First-principles data

1. amorphous SiO₂ film surface with an areal OH density of 4.1/nm², reaction [C2H3O2]* + Ru(chd)(CO)3 → [C2H3O2]Ru(chd)(CO)2* + CO (Ru(chd)(CO)3 = tricarbonyl(1,3-cyclohexadiene)ruthenium) at a full inhibitor layer of acetic acid (bound by AcOH + OH* → C2H3O2* + H2O; 3.4 per nm²), less one molecule per cell,, 1.45 nm² cell: optB88-vdW//r2SCAN+rVV10 (remark: not checked against measurements; from a constrained structure, not a true saddle; one patch of a glass that a learned potential made; the slab has a lower form) E_TS relative to the separated reactants 0.87 eV, reaction barrier from the adsorbed state 1.73 eV
2. bare Ru(0001) slab, reaction [C3H8N]* + HfCl4 → Cl* + [C3H8N]HfCl3* at a full inhibitor layer of trimethylamine (bound by NMe3 → C3H8N* + ½ H2; 3.2 per nm²), 1.57 nm² cell: r2SCAN+rVV10 (remark: not checked against measurements; the top may be a constrained point on the way into the layer) E_TS relative to the separated reactants -0.20 eV
3. amorphous Si₃N₄ with surface densities of 4.3 NH₂ and 4.3 NH per nm², reaction N-H* + Ru(PhEt)(Et-chd) → N-Ru(Et-chd)(PhEt·H)* (Ru(PhEt)(Et-chd) = (1-ethyl-1,4-cyclohexadiene)(ethylbenzene)ruthenium) at a full inhibitor layer of butanal (bound by butanal → C4H8O*; 0.9 per nm²), 1.16 nm² cell: HSE06-D3(BJ)//r2SCAN+rVV10 (remark: not checked against measurements; an unconfirmed saddle; its edge-sharing tetrahedra may be unusually reactive; one patch of a glass that a learned potential made; the slab has a lower form) E_TS relative to the separated reactants 1.15 eV, reaction barrier from the adsorbed state 2.32 eV, inhibitor-induced shift in transition-state energy (inhibited minus uninhibited surface, each at its best site) 0.17 eV
4. amorphous Al₂O₃ film surface with an areal OH density of 7.2/nm², reaction O-H* + AlMe3 → O-AlMe2* + CH4 (AlMe3 = trimethylaluminium) at a full inhibitor layer of aniline (bound by aniline + OH* → C6H6N* + H2O; 4.5 per nm²), 1.11 nm² cell: HSE06-D3(BJ)//r2SCAN+rVV10 (remark: not checked against measurements; one patch of a glass that a learned potential made; the slab has a lower form) E_TS relative to the separated reactants 0.62 eV, reaction barrier from the adsorbed state 1.13 eV, inhibitor-induced shift in transition-state energy (inhibited minus uninhibited surface, each at its best site) 2.06 eV, reaction energy from the separated reactants to the adsorbed products -0.65 eV, reaction energy between isolated reactants and isolated products -2.25 eV